trigonal ordered Ga0.5Al0.5As [P3m1, no. 156], (0001) plane strained biaxially by +1.2% | r2SCAN | hole mass (harmonic mean over directions): 0.216 m_e | energy relative to the unstrained cell: 3.438 meV/atom | mean in-plane stress, positive in tension: 2.029 GPa
triclinic Ag2H6SeSO10 [P1, no. 1], cell parameters taken from Na2H6SeSO10 | PBEsol (remark: doubtful) | hole mass (harmonic mean over directions): 3.635 m_e
cubic SiC7 [P-43m, no. 215] | PBE+D3(BJ) | hole mass (harmonic mean over directions): 0.414 m_e
rock-salt PbSe [Fm-3m, no. 225], under biaxial strain of +1.6% in the (001) plane, other dimensions fixed | PBE | hole mass (harmonic mean over directions): 0.147 m_e | energy relative to the unstrained cell: 5.635 meV/atom | mean in-plane stress, positive in tension: 1.846 GPa [expt.: unstrained PbSe (Fm-3m): hole mass 0.34 m_e (300 K)]
rock-salt NaI, under biaxial strain of +1% in the (111) plane, other dimensions fixed | PBE | hole mass (harmonic mean over directions): 0.859 m_e | energy relative to the unstrained cell: 0.746 meV/atom | mean in-plane stress, positive in tension: 0.330 GPa
rhombohedral CdB2ZrO6 [R-3, no. 148], (0001) plane strained biaxially by +1% | rVV10 | hole mass (harmonic mean over directions): 1.253 m_e
monoclinic CaPbHfTiO6 [Pm, no. 6], pressure: 6 GPa | PBEsol (remark: doubtful) | hole mass (harmonic mean over directions): 0.848 m_e
hexagonal LaYBr3Cl3 [P-6, no. 174] | PBE (remark: doubtful) | hole mass (harmonic mean over directions): 1.014 m_e
monoclinic Al2TaNbO8 [Cm, no. 8] | PBE | hole mass (harmonic mean over directions): 2.925 m_e
rhombohedral La2PbHfO6 [R-3, no. 148] | PBEsol | hole mass (harmonic mean over directions): 0.941 m_e
orthorhombic Sc2PbSe4 [Pnma, no. 62], cell parameters taken from Sc2PbS4 | PBE | hole mass (harmonic mean over directions): 0.713 m_e
orthorhombic Cs2MnSnTe4 [Fddd, no. 70], +3.6% strain applied along the [010] axis | PBE | hole mass (harmonic mean over directions): 0.354 m_e | largest spin moment on one atom: 4.188 μB | energy relative to the unstrained cell: 1.478 meV/atom | uniaxial stress, positive in tension: 0.310 GPa
tetragonal Sc2AlN3 [I-4m2, no. 119] | LDA | hole mass (harmonic mean over directions): 3.787 m_e | shear modulus (Hill average): 55.41 GPa | Young's modulus (Hill average): 149.8 GPa | elastic constant C11: 281.3 GPa | elastic constant C12: 76.51 GPa
rhombohedral ordered In0.5Al0.5Sb [R3m, no. 160], (0001) plane strained biaxially by +1.5% | PBE | hole mass (harmonic mean over directions): 0.068 m_e
GeZrO4 [Pmmn] | WC | hole mass (harmonic mean over directions): 1.456 m_e
rhombohedral In2GaAlS6 [R3, no. 146] | PBEsol | hole mass (harmonic mean over directions): 0.640 m_e